DFT results

rhombohedral MoB₂, Co atom occupying a Mo lattice site, 1 out of 8 / AM05 / mean density of states in a window of roughly ±0.4 eV centred on E_F: 0.387 states/eV per atom / spin polarization near E_F: 0.75 % / net μ_spin per cell: 1.005 μB / largest atomic spin magnetic moment: 0.684 μB
tetragonal intermetallic Pd₈Sn (#139), (110) facet, film thickness 17.6 Å / DFT (LDA) (remark: doubtful: it includes the strain energy of another functional's geometry) / E_surf: 2.09 J/m^2
CdTiTeO6 (P312), neutral O interstitial, 27-atom cell, from the pure elements / DFT-r2SCAN / formation energy: 1.93 eV
Pt5Ni4 (C2/m), (100) surface, 8.0 Å film / MACE-MPA-0 (machine-learned potential) / E_surf: 2.04 J/m^2
Heusler ZrCo₂Al, (110) facet, film thickness 4.2 Å / DFT-HSE06 (remark: doubtful) / electron work function: 3.74 eV
hexagonal cadmium zinc sulfide (Cd₂ZnS₃) (#186) / DFT-HSE06 / calculated electronic band gap: 2.39 eV
CuGe2As3 (Imm2) / DFT-PBEsol / Debye temperature from elastic wave velocities: 306.4 K
tetragonal intermetallic Hf₂TiPt₉ (#123), neutral N interstitial, cell size N_atoms = 24 / DFT-HSE06 / mean density of states in a window of roughly ±0.4 eV centred on E_F: 0.256 states/eV per atom
tetragonal Ti₂NbCN₂ (#139) / DFT-PBEsol / c33: 685.8 GPa / c44: 167.5 GPa / ν_H: 0.224 / longitudinal wave speed c_L in a polycrystal: 9.523 km s⁻¹ / speed of sound (shear waves, polycrystal): 5.679 km s⁻¹ / Debye temperature from elastic wave velocities: 870.6 K
orthorhombic LuB₂C (#55) / DFT-HSE06 (remark: doubtful: it includes the strain energy of another functional's geometry) / E_f: -0.59 eV per atom
intermetallic TiPd, (010) slab, approximately 11 Å thick, indexed in the ordered unit cell, with Ni on the outermost Pd sites / DFT-r2SCAN / mean density of states in a window of roughly ±0.2 eV centred on E_F: 1.162 states/eV per atom
trigonal Cd₆S₂Se₃Te (#157), (101̄0) facet, film thickness 12.9 Å / HSE12s / EA: 4.02 eV
calcium oxide (CaO₃), (010) slab, approximately 9 Å thick, with Se on the outermost O sites / DFT-r2SCAN / EA: 3.96 eV
gupeiite (Fe₃Si), Zn atom occupying a Fe lattice site (next to 4 Fe and 4 Si), 1 out of 24 / DFT-r2SCAN / mean density of states in a window of roughly ±0.4 eV centred on E_F: 0.634 states/eV per atom / spin polarization near E_F: -37.90 % / net μ_spin per cell: 51.46 μB / largest atomic spin magnetic moment: 2.702 μB
Ba2AuP (Fm-3m) / DFT-PBEsol / atomic volume: 28.9 A^3/atom
orthorhombic intermetallic Zr₅Ru₆Al (#71), neutral Zr vacancy (site 1 of 3), cell size N_atoms = 24 / rev-vdW-DF2 / mean density of states in a window of roughly ±0.4 eV centred on E_F: 0.546 states/eV per atom